According to transition-state theory on HSE06-D3(BJ)//r²SCAN+rVV10, the reaction N-Zr(NH2)2(NMe2)* + NH3 → N-Zr(NH2)3* + HNMe2 (co-reactant's ligand exchange; following N-H* + Zr(NMe2)4 → N-Zr(NMe2)3* + HNMe2 and then N-Zr(NMe2)3* + NH3 → N-Zr(NH2)(NMe2)2* + HNMe2 and then N-Zr(NH2)(NMe2)2* + NH3 → N-Zr(NH2)2(NMe2)* + HNMe2; the grafted Zr is bonded to one N, one NH and one NH2 of the surface) on (0001)-oriented beta-Si3N4 with surface concentrations of 6.0 NH2/nm2 and 6.0 NH/nm2 (calculated in a cell of 1.50 square nanometers) (remark: r2SCAN+rVV10 missed its lab check on barriers; the products lie above the transition state) has a log10 of the rate of crossing the barrier in s⁻¹ (from the gas at 1 Torr, per free site, 100 °C) of -0.6, a log10 of the rate of crossing the barrier in s⁻¹ (from the gas at 1 Torr, per free site, 200 °C) of -0.1, a log10 of the rate of crossing the barrier in s⁻¹ (from the gas at 1 Torr, per free site, 300 °C) of 0.3, a log10 of the rate of crossing the barrier in s⁻¹ (from the gas at 1 Torr, per free site, 400 °C) of 0.6, a log10 of the rate constant of crossing the barrier in s⁻¹ (from the adsorbed state, 100 °C) of 1.3 and a log10 of the rate constant of crossing the barrier in s⁻¹ (from the adsorbed state, 200 °C) of 3.7. At the transition-state theory on r²SCAN+rVV10 level, the reaction O-Y(MeCp)2* + H2O → O-Y(MeCp)(OH)* + MeCpH (co-reactant's ligand exchange; following O-H* + Y(MeCp)3 → O-Y(MeCp)2* + MeCpH; the grafted Y is bonded to one O and one OH of the surface) on bixbyite Y2O3(111) ALD starting surface with 3.1 bridging hydroxyls (OH) per nm² (cell cross-section 1.94 nm² parallel to the surface) (remark: this method missed its lab check on barriers; the barrier may be largely the molecule's release from another site; the products lie above the transition state) shows a log10 of the rate of crossing the barrier in s⁻¹ (from the gas at 1 Torr, per free site, 200 °C) of 3.3, a log10 of the rate of crossing the barrier in s⁻¹ (from the gas at 1 Torr, per free site, 300 °C) of 3.1, a log10 of the rate of crossing the barrier in s⁻¹ (from the gas at 1 Torr, per free site, 400 °C) of 3.0, a log10 of the rate constant of crossing the barrier in s⁻¹ (from the adsorbed state, 100 °C) of 0.8, a log10 of the rate constant of crossing the barrier in s⁻¹ (from the adsorbed state, 200 °C) of 3.4 and a log10 of the rate constant of crossing the barrier in s⁻¹ (from the adsorbed state, 300 °C) of 5.1. According to transition-state theory on HSE06-D3(BJ)//r²SCAN+rVV10, the reaction O-ZnMe* + H2O → O-Zn(OH)* + CH4 (co-reactant's ligand exchange; following O-H* + ZnMe2 → O-ZnMe* + CH4; the grafted Zn is bonded to two O of the surface) on a-InGaZnO4 surface with an areal OH density of 6.9 × 10¹⁴ cm⁻² (calculated in a cell of 1.16 square nanometers) (remark: r2SCAN+rVV10 missed its lab check on barriers; a lower path may exist; one patch of a glass that a learned potential made; the barrier may be largely the molecule's release from another site) has a log10 of the rate of crossing the barrier in s⁻¹ (from the gas at 1 Torr, per free site, 200 °C) of -4.9, a log10 of the rate of crossing the barrier in s⁻¹ (from the gas at 1 Torr, per free site, 300 °C) of -3.9, a log10 of the rate of crossing the barrier in s⁻¹ (from the gas at 1 Torr, per free site, 400 °C) of -3.1, a log10 of the rate constant of crossing the barrier in s⁻¹ (from the adsorbed state, 100 °C) of -6.6, a log10 of the rate constant of crossing the barrier in s⁻¹ (from the adsorbed state, 200 °C) of -2.6 and a log10 of the rate constant of crossing the barrier in s⁻¹ (from the adsorbed state, 300 °C) of 0.0. At the transition-state theory on HSE06-D3(BJ)//r²SCAN+rVV10 with a ωB97M-V cluster correction level, the reaction O-SiMe2(OMe)* + H2O → O-SiMe2(OH)* + MeOH (co-reactant's ligand exchange; following O-H* + SiMe2(OMe)2 → O-SiMe2(OMe)* + MeOH; the grafted Si is bonded to one O of the surface) on (101) surface of α-cristobalite SiO2 with 4.9 Q³ silanols per nm² (calculated in a cell of 1.63 square nanometers) (remark: r2SCAN+rVV10 missed its lab check on barriers; a higher saddle may lie on the way) shows a log10 of the rate of crossing the barrier in s⁻¹ (from the gas at 1 Torr, per free site, 100 °C) of -8.2, a log10 of the rate of crossing the barrier in s⁻¹ (from the gas at 1 Torr, per free site, 200 °C) of -6.3, a log10 of the rate of crossing the barrier in s⁻¹ (from the gas at 1 Torr, per free site, 300 °C) of -5.0, a log10 of the rate of crossing the barrier in s⁻¹ (from the gas at 1 Torr, per free site, 400 °C) of -4.1, a log10 of the rate constant of crossing the barrier in s⁻¹ (from the adsorbed state, 100 °C) of -7.0 and a log10 of the rate constant of crossing the barrier in s⁻¹ (from the adsorbed state, 200 °C) of -3.1. According to transition-state theory on HSE06-D3(BJ)//r²SCAN+rVV10, the reaction SiH3CH3(g) + H* → SiH2CH3* + H2(g) (exchange with a surface group; the two bonds swap partners) at a surface Ge atom on H/Ge(001)-(2×1) (cell cross-section 2.56 nm² parallel to the surface) (remark: not checked against measurements) has a log10 of the rate of crossing the barrier in s⁻¹ (from the gas at 1 Torr, per free site, 300 °C) of -14.5, a log10 of the rate of crossing the barrier in s⁻¹ (from the gas at 1 Torr, per free site, 400 °C) of -12.0, a log10 of the rate of crossing the barrier in s⁻¹ (from the gas at 1 Torr, per free site, 500 °C) of -10.0, a log10 of the rate constant of crossing the barrier in s⁻¹ (from the adsorbed state, 300 °C) of -7.1, a log10 of the rate constant of crossing the barrier in s⁻¹ (from the adsorbed state, 400 °C) of -4.1 and a log10 of the rate constant of crossing the barrier in s⁻¹ (from the adsorbed state, 500 °C) of -1.9. At the transition-state theory on r²SCAN+rVV10 level, the etch step (*Si)3Si• + PF5(g) → (*Si)3SiF + PF4(g) (the dangling bond taking F from PF5) on F-terminated Si(111) with one F per top-layer Si atom (simulation cell with a 1.15 nm² cross-section parallel to the surface) (remark: this method missed its lab check on barriers; a structure isn't fully relaxed; semilocal DFT tends to lower or remove radicals' barriers) shows a log10 of the rate of crossing the barrier in s⁻¹ (from the gas at 1 Torr, per free site, 25 °C) of -8.4, a log10 of the rate of crossing the barrier in s⁻¹ (from the gas at 1 Torr, per free site, 250 °C) of -4.2 and a log10 of the rate of crossing the barrier in s⁻¹ (from the gas at 1 Torr, per free site, 600 °C) of -1.7. At the transition-state theory on rev-vdW-DF2//r²SCAN+rVV10 level, the reaction O-H* + WF6 → O-WF5* + HF (first ligand exchange) on hydroxyl-terminated β-Ga2O3(010), 5.8 terminal OH and 5.8 bridging OH per nm² (cell cross-section 1.37 nm² parallel to the surface) (remark: r2SCAN+rVV10 missed its lab check on barriers; a higher saddle may lie on the way; a lower path may exist) shows a log10 of the rate of crossing the barrier in s⁻¹ (from the gas at 1 Torr, per free site, 100 °C) of 3.2, a log10 of the rate of crossing the barrier in s⁻¹ (from the gas at 1 Torr, per free site, 200 °C) of 2.6, a log10 of the rate of crossing the barrier in s⁻¹ (from the gas at 1 Torr, per free site, 300 °C) of 2.2 and a log10 of the rate of crossing the barrier in s⁻¹ (from the gas at 1 Torr, per free site, 400 °C) of 2.0. At the transition-state theory on RPBE//r²SCAN+rVV10 level, the reaction O-H* + Si2Cl6 → O-Si(SiCl3)Cl2* + HCl (first ligand exchange; SiCl3 = trichlorosilyl) on hydroxylated w-ZnO(10-10) (3.0 terminal OH, 3.0 bridging OH and 3.0 H2O per nm²) (cell cross-section 1.34 nm² parallel to the surface) (remark: r2SCAN+rVV10 missed its lab check on barriers; a barrierless path may exist; a lower path may exist) shows a log10 of the rate of crossing the barrier in s⁻¹ (from the gas at 1 Torr, per free site, 100 °C) of -14.1, a log10 of the rate of crossing the barrier in s⁻¹ (from the gas at 1 Torr, per free site, 200 °C) of -11.1, a log10 of the rate of crossing the barrier in s⁻¹ (from the gas at 1 Torr, per free site, 300 °C) of -9.1 and a log10 of the rate of crossing the barrier in s⁻¹ (from the gas at 1 Torr, per free site, 400 °C) of -7.7.